Simulation summary

formula, space group, system, method, remark, result, measured
cubic Ag2O, Pn-3m, "(111) surface, 8.1 Å film", PBE+D4, -, E_vac − E_VBM 5.1 eV, -
PdNiSi2 (010) surface, Pmn21, t_film = 21.5 Å, optB86b-vdW, -, vacuum work function 4.9 eV, -
HfTaNb2N4 (11-20) surface, P3m1, t_film = 4.5 Å, GGA-PBE, -, vacuum work function 4.0 eV, -
ZrTi2, P6/mmm, "Y(Zr), x_Y = 25%", PBE+SOC, -, density of states within about 0.4 eV of the Fermi energy 1.104 states/eV per atom, -
HfTe2, P-3m1, -, PBE+D3(BJ), -, density of states within about 0.2 eV of the Fermi energy 0.296 states/eV per atom; ⟨vF⟩ 5.087 10⁵ m/s, -
HfTiTa2Si8, Pm, "neutral Ta vacancy (site 1 of 2), 24-atom cell, from the pure elements", PET-OMat-S (machine-learned potential), -, E_f 1.9 eV, -
CaSi2, Fddd, -, r2SCAN meta-GGA, doubtful, density of states within about 0.4 eV of the Fermi energy 0.249 states/eV per atom, -
TiSnS2Se2, P2/m, "ultrathin sheet, 2L", optB86b-vdW, -, density of states within about 0.2 eV of the Fermi energy 0.240 states/eV per atom, -
V2NbN3, P-62m, -, GGA-PBE, -, density of states within about 0.4 eV of the Fermi energy 0.268 states/eV per atom, -
Hg4Zn4Se3STe4, Pm, -, GGA-PBE, -, volume 30 Å³/atom, -
Li2NbBiO6, R-3, "(11-20) surface, 10.5 Å film", HSE06@PBE, -, calculated band gap 2.2 eV, -
Pt3Au (001) surface, C2/c, t_film = 6.9 Å, GGA-PBE, -, calculated band gap 0.0 eV, -
GeSc2Se2Te2 (100) surface, Imm2, t_film = 5.6 Å, HSE06 hybrid DFT, -, E_vac − E_VBM 4.8 eV, -
In (001) surface, I4/mmm, t_film = 13.9 Å, r2SCAN meta-GGA, -, vacuum work function 4.1 eV, "In (tetragonal, I4/mmm): work function = 4.12 eV"
PtFeCo3Ni3, C2/m, -, PET-OMat-S (machine-learned potential), -, bulk modulus 203 GPa, -
NbW (010) surface, Cmmm, t_film = 13.5 Å, r²SCAN+SOC, -, density of states within about 0.2 eV of the Fermi energy 0.749 states/eV per atom, -